| Formula | System | Functional | Remark | log10(k/s⁻¹) from the adsorbed state at 250 °C |
|---|---|---|---|---|
| methylated amorphous SiO2 (a model of SiOCH), with 2.8 Si-CH3 and 1.4 OH per nm² | reaction [C5H9O2]* + Ru(tmm)(CO)3 → [C5H9O2]Ru(tmm)(CO)2* + CO (Ru(tmm)(CO)3 = tricarbonyl(trimethylenemethane)ruthenium) at a full inhibitor layer of pivalic acid (bound by tBuCOOH + OH* → C5H9O2* + H2O; 0.7 per nm²), 1.45 nm² cell, gas at 10 Pa | transition-state theory on rev-vdW-DF2//r²SCAN+rVV10 | not checked against measurements; an unconfirmed saddle; one patch of a glass that a learned potential made; the slab may have a lower form; with estimated vibrations | -8.0 |